First-principles data

compound  symmetry  case  theory  remark  result
K2CdBr3Cl  Cm  -  PET-OMAD-S (machine-learned potential)  -  shear modulus (Hill average) 7.96 GPa; Young's modulus (Hill average) 20.41 GPa; highest zone-centre vibration of the computed cell 214.1 cm⁻¹; energy of mixing from K2CdBr4 and K2CdCl4 in the C2/m structure 3.738 meV/atom; Poisson's ratio (Hill average) 0.282; longitudinal speed of sound in a polycrystal 2.694 km/s
Ba4SeS2Te  Pmmm  +1% uniaxial strain along [001]  MACE-MPA-0 (machine-learned potential)  -  volume 37 Å³ per atom
In3GaPAs3  Amm2  -  SOGGA11  -  lowest optical phonon at the zone centre (negative if imaginary) 18.75 cm⁻¹
Zn2SnSiO6  R3  biaxial ε_∥ = +3.6%, (11-20) plane  DFT-HSE06  -  theoretical band gap 3.4 eV
Sn3Si2  Imm2  -0.5% [010] uniaxial strain  DFT-PBEsol  -  lowest optical phonon at the zone centre (negative if imaginary) 34.96 cm⁻¹
ScIrSn  F-43m  -  DFT-HSE06  -  volume 21 Å³ per atom
SnGe5Se5Te  P3m1  -  PET-OMat-S (machine-learned potential)  -  formation energy -0.2 eV per atom
ZrNi6Si4  P-6m2  -  vdW-DF3-opt2  -  volume 12 Å³ per atom
Ta2W2Nb  I4mm  -  MACE-MPA-0 (machine-learned potential)  -  shear modulus (Hill average) 75.70 GPa; Young's modulus (Hill average) 206.8 GPa; elastic constant C11 418.3 GPa; elastic constant C12 177.6 GPa; elastic constant C13 176.6 GPa; elastic constant C33 416.6 GPa
LaPdNiZn  R3m  -  SevenNet-l3i5 (machine-learned potential)  -  elastic constant C44 25.98 GPa; Poisson's ratio (Hill average) 0.364; longitudinal speed of sound in a polycrystal 4.171 km/s; transverse speed of sound in a polycrystal 1.929 km/s; elastic Debye temperature 240.5 K
Cs2PdF3Cl  Amm2  -  r2SCAN+D3(BJ)-ATM  doubtful  hole mass (harmonic mean over directions) 3.101 m_e
RbAuSe  Cmcm  -  DFT-PBEsol  -  hole mass (harmonic mean over directions) 0.743 m_e